Calculated properties

Calculations on a (110) slab of Ag₅Mg₄Zr (P4/mmm) (d_slab = 8.9 Å) with r²SCAN (remark: doubtful) yield a DOS within ~0.2 eV of EF of 0.572 states/eV per atom. With r²SCAN, we obtain for a (010) slab of Au₄InSn₂ (Pbam) (d_slab = 15.6 Å) a DOS within ~0.2 eV of EF of 0.329 states/eV per atom.